Simulation summary

aqueous Si–N cleavage of the Si(OH)3-N(SiH3)2 cluster model of SiN_x with water as the reactant and H3PO4 as the promoter (3 extra explicit H2O, [etchant] = 1 M, associative pathway) was studied in LC-ωPBE-D3(BJ)/SMD//B3LYP-D4 (remark: this method missed its lab check; the change with temperature is unreliable; ωB97M-V's Si-N barriers are far below those from measured etch rates), where its log10 of the pseudo-first-order Eyring rate constant per bond in s⁻¹ at 80 °C and 1 mol/L etchant equals -0.6 and its log10 of the pseudo-first-order Eyring rate constant per bond in s⁻¹ at 160 °C and 1 mol/L etchant equals -0.2.
Within PBE0-D3(BJ)/SMD//B3LYP-D4, the aqueous oxidation of the Ge-Si bond of GeH2(SiH3)-SiH3 (a cluster model of SiGe) by H2O2 with HCl (3 further explicit waters, etchant at 1 mol/L, its parts already together, one-step oxidation) (remark: this method missed its lab check; the change with temperature is unreliable; ωB97M-V's barriers for Ge and SiGe are far above those from measured etch rates) is found to have a log10 of the Eyring rate constant per bond (s⁻¹) at 80 °C and 1 M preassociated etchant of -6.8.
Within r²SCAN-D4/SMD//B3LYP-D4, H3O⁺-mediated Si–N hydrolysis in the SiN_x cluster model Si(NHSiH3)(NH2)2-NHSiH3 in aqueous acid (3 extra explicit H2O, [etchant] = 1 M, associative pathway) (remark: this method missed its lab check; the change with temperature is unreliable; probably overstates the barrier, as another protonated group would leave first; ωB97M-V's Si-N barriers are far below those from measured etch rates) is found to have a log10 of the pseudo-first-order Eyring rate constant per bond in s⁻¹ at 80 °C and 1 mol/L etchant of 4.2 and a log10 of the pseudo-first-order Eyring rate constant per bond in s⁻¹ at 160 °C and 1 mol/L etchant of 5.5.
Within r²SCAN-D4/SMD//B3LYP-D4, the Si–Cl bond-breaking reaction of Si(SiH3)3–Cl, a cluster model for Si following halogen-based etching, with OH⁻(aq) (direct reaction in 1 M etchant without forming an adduct, 3 extra explicit solvent waters) (remark: this method missed its lab check; the change with temperature is unreliable; rough, as its top isn't a saddle) is found to have a log10 of the pseudo-first-order Eyring rate constant per bond in s⁻¹ at 80 °C and 1 mol/L etchant of 5.1.
Within ωB97M-V/C-PCM//B3LYP-D4, the aqueous cleavage of the Si-O bond of Si(OH)-O at a bridgehead of the cage Si(OSiH2O)3SiH (a cluster model of SiO2) by F⁻ (3 extra explicit H2O, [etchant] = 1 M, associative pathway) (remark: this method missed its lab check; the change with temperature is unreliable) is found to have a log10 of the pseudo-first-order Eyring rate constant per bond in s⁻¹ at 80 °C and 1 mol/L etchant of 3.8.
the splitting of the silicon model compound Si(OH)3-SiH3 at the Si-Si bond by the OH⁻ anion in water (2 extra explicit H2O, [etchant] = 1 M, associative pathway) was studied in LC-ωPBE-D3(BJ)/SMD//B3LYP-D4 (remark: this method missed its lab check; the change with temperature is unreliable), where its log10 of the pseudo-first-order Eyring rate constant per bond in s⁻¹ at 80 °C and 1 mol/L etchant equals 5.6.
the aqueous cleavage of the Si-H bond of SiH(SiH3)2-H (a cluster model of silicon) by water (2 further explicit waters, in pure water, direct path with no adduct) was studied in LC-ωPBE-D3(BJ)/SMD//B3LYP-D4 (remark: this method missed its lab check; the change with temperature is unreliable), where its common logarithm of the transition-state theory (TST) rate per bond per second in pure water at 80 °C equals -10.6 and its common logarithm of the transition-state theory (TST) rate per bond per second in pure water at 160 °C equals -7.9.
the aqueous cleavage of the Hf-O bond of Hf(OH)3-OTi(OH)3 (a cluster model of doped or mixed HfO2) by HCl (3 further explicit waters, etchant at 1 mol/L, its parts already together, a path on which the metal first binds the new group) was studied in r²SCAN-D4/SMD//B3LYP-D4 (remark: this method missed its lab check; the change with temperature is unreliable; the metal has fewer neighbors than in many solids, so may react far more easily than its film; the metal may hold too few waters; ωB97M-V's barriers on metals are below measured ones; forms with a further bridge, which can be much lower, were left out), where its log10 of the Eyring rate constant per bond (s⁻¹) at 80 °C and 1 M preassociated etchant equals 1.7.
the aqueous cleavage of the Si-O bond of Si(OH)3-OSi(OH)3 (a cluster model of SiO2) by HF with acetic acid (3 further explicit waters, etchant at 1 mol/L, its parts already together, associative path) was studied in LC-ωPBE-D3(BJ)/SMD//B3LYP-D4 (remark: this method missed its lab check; the change with temperature is unreliable), where its log10 of the Eyring rate constant per bond (s⁻¹) at 80 °C and 1 M preassociated etchant equals 3.1.
Within r²SCAN-D4/SMD//B3LYP-D4, the aqueous cleavage of the Si-O bond of Si(CH3)-O at a corner of the cage Si4O6, whose other corners bear H (a cluster model of a low-k organosilicate) by HF with H3O⁺ (1 M pre-complexed etchant, +3 explicit H2O, associative route) (remark: this method missed its lab check; the change with temperature is unreliable) is found to have a log10 of the Eyring rate constant per bond (s⁻¹) at 80 °C and 1 M preassociated etchant of 0.7.
hydrolysis of the In–As bond in the InAs cluster model InCl2(H2O)-AsH2 by H2O in aqueous solution (extra explicit H2O: 3, medium: pure water, reaction: hydrolysis) was studied in LC-ωPBE-D3(BJ)/SMD//B3LYP-D4 (remark: this method missed its lab check; the change with temperature is unreliable; the metal has fewer neighbors than in many solids, so may react far more easily than its film; the metal may hold too few waters; ωB97M-V's barriers on metals are below measured ones), where its common logarithm of the transition-state theory (TST) rate per bond per second in pure water at 80 °C equals 1.1 and its common logarithm of the transition-state theory (TST) rate per bond per second in pure water at 160 °C equals 1.6.
the aqueous cleavage of the Si-N bond of Si(NH2)3-NHSiH3 (a cluster model of silicon nitride) by two HF (3 further explicit waters, etchant at 1 mol/L, its parts already together, associative path) was studied in ωB97M-V/C-PCM//B3LYP-D4 (remark: this method missed its lab check; the change with temperature is unreliable; probably overstates the barrier, as another protonated group would leave first; ωB97M-V's Si-N barriers are far below those from measured etch rates), where its log10 of the Eyring rate constant per bond (s⁻¹) at 80 °C and 1 M preassociated etchant equals 6.4.
Si–O bond cleavage in Si(OSiH3)2(OH)-OSiH3 (SiO2 cluster model) by HF2⁻ and NH4⁺ in aqueous solution (1 M pre-complexed etchant, +3 explicit H2O, associative route) was studied in PBE0-D3(BJ)/SMD//B3LYP-D4 (remark: this method missed its lab check; the change with temperature is unreliable), where its log10 of the Eyring rate constant per bond (s⁻¹) at 80 °C and 1 M preassociated etchant equals 2.0.
Within r²SCAN-D4/SMD//B3LYP-D4, the aqueous oxidation of the Si-Ge bond of SiH(GeH3)(SiH3)-GeH3 (a cluster model of SiGe) by H2O2 (3 further explicit waters, etchant at 1 mol/L, multistep oxidation) (remark: this method missed its lab check; the change with temperature is unreliable; ωB97M-V's barriers for Ge and SiGe are far above those from measured etch rates) is found to have a log10 of the pseudo-first-order Eyring rate constant per bond in s⁻¹ at 80 °C and 1 mol/L etchant of -3.2.
aqueous-phase Si–N bond breaking by H3PO4 in silicon nitride modeled by the Si(OH)3-NH2 cluster (3 extra explicit H2O, [etchant] = 1 M, associative pathway) was studied in PBE0-D3(BJ)/SMD//B3LYP-D4 (remark: this method missed its lab check; the change with temperature is unreliable; ωB97M-V's Si-N barriers are far below those from measured etch rates), where its log10 of the pseudo-first-order Eyring rate constant per bond in s⁻¹ at 80 °C and 1 mol/L etchant equals 8.9 and its log10 of the pseudo-first-order Eyring rate constant per bond in s⁻¹ at 160 °C and 1 mol/L etchant equals 9.7.
Within LC-ωPBE-D3(BJ)/SMD//B3LYP-D4, HF2⁻-induced Si–N bond scission at the Si(OH)2-NH unit of the silicon nitride model ring Si(OH)2NH(SiH2NH) in water (3 extra explicit H2O, [etchant] = 1 M, associative pathway) (remark: this method missed its lab check; the change with temperature is unreliable; ωB97M-V's Si-N barriers are far below those from measured etch rates) is found to have a log10 of the pseudo-first-order Eyring rate constant per bond in s⁻¹ at 80 °C and 1 mol/L etchant of 4.7.
the aqueous cleavage of the Si-C bond of Si(OH)3-CH=CH2 (a cluster model of a low-k film, as made or after a plasma) by HF2⁻ (3 further explicit waters, etchant at 1 mol/L, associative path) was studied in ωB97M-V/C-PCM//B3LYP-D4 (remark: this method missed its lab check; the change with temperature is unreliable), where its log10 of the pseudo-first-order Eyring rate constant per bond in s⁻¹ at 80 °C and 1 mol/L etchant equals -7.5.
the Si(NHSiH3)2(OH)-NHSiH3 + NH4⁺/HF2⁻ reaction in water (Si–N cleavage, silicon nitride cluster model) (1 M pre-complexed etchant, +3 explicit H2O, associative route) was studied in r²SCAN-D4/SMD//B3LYP-D4 (remark: this method missed its lab check; the change with temperature is unreliable; ωB97M-V's Si-N barriers are far below those from measured etch rates), where its log10 of the Eyring rate constant per bond (s⁻¹) at 80 °C and 1 M preassociated etchant equals 3.5.
the aqueous cleavage of the Si-N bond of SiF3-N(SiH3)2 (a cluster model of silicon nitride) by H2F3⁻ (3 further explicit waters, etchant at 1 mol/L, associative path) was studied in r²SCAN-D4/SMD//B3LYP-D4 (remark: this method missed its lab check; the change with temperature is unreliable; ωB97M-V's Si-N barriers are far below those from measured etch rates), where its log10 of the pseudo-first-order Eyring rate constant per bond in s⁻¹ at 80 °C and 1 mol/L etchant equals 7.2.
the Ga(OH)2(H2O)-AsH2 + H2O2 reaction in water (Ga–As bond oxidation, cluster model of GaAs) (1 further explicit water, etchant at 1 mol/L, multistep oxidation) was studied in PBE0-D3(BJ)/SMD//B3LYP-D4 (remark: this method missed its lab check; the change with temperature is unreliable; B3LYP-D4 and ωB97M-V disagree, so the saddle may be misplaced; the metal has fewer neighbors than in many solids, so may react far more easily than its film; the metal may hold too few waters; ωB97M-V's barriers on metals are below measured ones), where its log10 of the pseudo-first-order Eyring rate constant per bond in s⁻¹ at 80 °C and 1 mol/L etchant equals -1.8.
the Si(OH)F-Si + HF2⁻ reaction in water (Si–Si cleavage, (100)-like edge of the H-capped Si10 cage) (3 extra explicit H2O, [etchant] = 1 M, associative pathway) was studied in PBE0-D3(BJ)/SMD//B3LYP-D4 (remark: this method missed its lab check; the change with temperature is unreliable), where its log10 of the pseudo-first-order Eyring rate constant per bond in s⁻¹ at 80 °C and 1 mol/L etchant equals 5.7.
Si–O bond scission in SiF3-OSiH3, a molecular model of SiO2, via acidic hydrolysis with H3O⁺ in water (3 extra explicit H2O, [etchant] = 1 M, associative pathway) was studied in ωB97M-V/C-PCM//B3LYP-D4 (remark: this method missed its lab check; the change with temperature is unreliable; probably too high, as the hydronium must stay beside the bond), where its log10 of the pseudo-first-order Eyring rate constant per bond in s⁻¹ at 80 °C and 1 mol/L etchant equals -2.8 and its log10 of the pseudo-first-order Eyring rate constant per bond in s⁻¹ at 160 °C and 1 mol/L etchant equals -2.0.
Within DLPNO-CCSD(T)/CBS//B3LYP-D4 plus ωB97M-V/SMD solvation, F⁻-induced Si-O bond rupture with NH4⁺ present in the Si(OH)F2-OSiH3 cluster model of SiO2 in aqueous media (1 M pre-complexed etchant, +3 explicit H2O, associative route) (remark: this method missed its lab check; the change with temperature is unreliable) is found to have a log10 of the Eyring rate constant per bond (s⁻¹) at 80 °C and 1 M preassociated etchant of 1.2.
Within ωB97M-V/C-PCM//B3LYP-D4, the oxidation of the Ge–Si bond in the SiGe cluster model Ge(GeH3)(SiH3)(OH)-SiH3 by HO2⁻ in water (3 more waters included explicitly, 1 mol dm⁻³ etchant, oxidation proceeds stepwise) (remark: this method missed its lab check; the change with temperature is unreliable; ωB97M-V's barriers for Ge and SiGe are far above those from measured etch rates) is found to have a log10 of the pseudo-first-order Eyring rate constant per bond in s⁻¹ at 80 °C and 1 mol/L etchant of 6.2.